According to DFT-LDA, AsKSn [P6₃mc] (+1% isotropic strain within the (101̄0) plane) has a CBM effective mass of 0.09 m_0. According to SCC-DFTB+LJ (tight binding), C₃₀H₁₈ [P2₁/c] (P = 6 GPa) has a CBM effective mass of 3.06 m_0. At the r2SCAN+D3(BJ) level, C₅H₆N₂O₅ [P1̄] (remark: doubtful) shows a CBM effective mass of 6.05 m_0. According to r2SCAN+D3(BJ), C₂₂I₁₄ [C2/m] has a CBM effective mass of 0.62 m_0. According to rVV10+U+SOC, Ba₃BiNa₃Sb₂ [P6̄2m] has a CBM effective mass of 0.14 m_0. At the HLE17 level, Ca₂H₂O₃ [P3̄m1] (+1.6% [112̄0] uniaxial strain, lateral dimensions fixed) shows a CBM effective mass of 0.62 m_0. According to HSE06 hybrid DFT, Al4GeSb2Se [I-42m] has a CBM effective mass of 0.17 m_0. At the DFT-LDA level, CCl₂La₂ [P3̄m1] shows a CBM effective mass of 0.52 m_0. According to DFT-LDA, C₂CdN₂S₂ [C2/c] has a CBM effective mass of 1.30 m_0. At the r2SCAN+D3(BJ) level, C₂₀F₁₄N₄ [P1̄] (P = 3 GPa) (remark: doubtful) shows a CBM effective mass of 4.19 m_0. At the DFT (PBEsol) level, RhBiSe [P213] (remark: doubtful: the gap is so narrow that the bands may be inverted) shows a CBM effective mass of 0.34 m_0. At the r2SCAN meta-GGA level, Pb2ZnS3 [Amm2] shows a CBM effective mass of 0.51 m_0. At the HSE06 hybrid DFT level, Bi₂O₆Ra [P3̄1m] shows a CBM effective mass of 0.40 m_0. According to optB88-vdW, FK₃O₄W [P4̄3m] has a CBM effective mass of 0.63 m_0. At the r2SCAN+D3(BJ) level, C₂₂H₁₀Cl₄N₂ [P1̄] (P = 2 GPa) shows a CBM effective mass of 1.50 m_0. At the HSE06+D3 level, C4H2N4S4 [C2/c] (at 1.5 GPa) (remark: doubtful: two programs disagree under rVV10) shows a CBM effective mass of 2.53 m_0.